Calculated properties

rev-vdW-DF2//r2SCAN+rVV10 run on bare GaN(000-1)-2×2 surface with Ga adatoms, reaction NH2N(CH3)2(g) → NH2* + N(CH3)2* (dissociative adsorption; NH2 goes to the N rest atom and N(CH3)2 to the Ga adatom) at an adatom and the nearest rest atom (bare Ga and bare N), 1.05 nm² cell (remark: not checked against measurements) finished: adsorption energy of the reactant before it reacts (negative values mean binding) = -1.80 eV, product energy referenced to the separated reactants = -2.35 eV
rev-vdW-DF2//r2SCAN+rVV10 run on fluorinated β-Ga2O3(010) with 2.9 terminal F and 8.7 μ-F per nm², etch step *GaF3 + HCl(g) → *GaF3-Cl + H (on 1 O), where Cl is shared with Ga (HCl splitting its H-Cl bond), 1.37 nm² cell (remark: not checked against measurements; the surface is metastable, as it has a lower form) finished: ΔE_ads prior to reaction (< 0 when bound) = -0.62 eV, ΔE_min of the same dissociation, separated reactants → lowest product found, any bonding = -0.90 eV
RPBE//r2SCAN+rVV10 run on clean Ge(001)-2×1, reaction SbH3(g) → SbH2* + H* (dissociative adsorption; SbH2 goes to the Ge atom and H to the Sn atom) at the two atoms of one dimer (bare Ge and bare Sn), 2.56 nm² cell (remark: not checked against measurements) finished: adsorption energy of the reactant before it reacts (negative values mean binding) = -0.20 eV, product energy referenced to the separated reactants = -0.79 eV
HSE06-D3(BJ)//r2SCAN+rVV10 run on clean InN(000-1)-2×2 with In adatoms, reaction C3H8(g) → CH(CH3)2* + H* (dissociative adsorption; CH(CH3)2 goes to the In adatom and H to the N rest atom) at an adatom and the nearest rest atom (bare In and bare N), 1.30 nm² cell (remark: not checked against measurements) finished: adsorption energy of the reactant before it reacts (negative values mean binding) = -0.54 eV, product energy referenced to the separated reactants = -2.57 eV
r2SCAN+rVV10 run on HfF4(100) surface with one added formula unit of HfF4, ligand transfer F* + Sn(acac)2 → acac* + SnF(acac), which hands acac to the added Hf atom (originally bonded to 6 F), 1.52 nm² cell (remark: not checked against measurements) finished: ΔE_ads before reaction (negative if bound) = -1.69 eV, ΔE_rxn (separated reactants → separated products) = -1.07 eV, energy of the adsorbed product state with respect to the separated reactants = -2.56 eV, desorption energy of the product molecule = 1.48 eV, E_rxn for the most stable form of the surface found, isolated reactants to isolated products = -1.26 eV
r2SCAN+rVV10 run on Ge(110), with one H on each top Ge atom, etch step Br2(g) → Br (on a further H) + Br (on the site's own Ge and its neighbour Ge), with the surface's Ge-Ge (the named bond) and Ge-Ge and Ge-H parted, which frees HBr (the first reaction of Br2 near the Ge-Ge back bond of (*Ge)(*GeH)GeBr2; once the site has reacted with 1 HBr), 1.36 nm² cell (remark: not checked against measurements) finished: ΔE_ads before reaction (negative if bound) = -0.49 eV, energy of reaction, separated reactants to product = -0.81 eV
rev-vdW-DF2//r2SCAN+rVV10 run on β-phase Si3N4(0001) at coverages of 6.0 NH2 nm⁻² and 6.0 NH nm⁻², reaction N-H* + AlMe2Cl → N-AlMe2* + HCl (first ligand exchange), 1.50 nm² cell (remark: not checked against measurements) finished: ΔE_ads of the pre-reaction complex (negative when bound) = -1.64 eV, ΔE_rxn (separated reactants → separated products) = 0.29 eV, E_rxn at the preferred site among those considered (non-interacting reactants to non-interacting products) = 0.24 eV, pre-desorption reaction energy E_rxn (vs. separated reactants) = 0.03 eV, desorption energy of the gaseous byproduct = 0.26 eV
HSE06-D3(BJ)//r2SCAN+rVV10 run on (0001) surface of α-Al2O3, hydroxylated with 15.3 bridging OH per nm², reaction O-H* + InCp → O-In* + CpH (first ligand exchange), 1.37 nm² cell (remark: not checked against measurements) finished: ΔE_ads of the pre-reaction complex (negative when bound) = -0.68 eV, ΔE_rxn (separated reactants → separated products) = 0.36 eV, E_rxn at the preferred site among those considered (non-interacting reactants to non-interacting products) = -0.07 eV, pre-desorption reaction energy E_rxn (vs. separated reactants) = -0.04 eV, desorption energy of the gaseous byproduct = 0.40 eV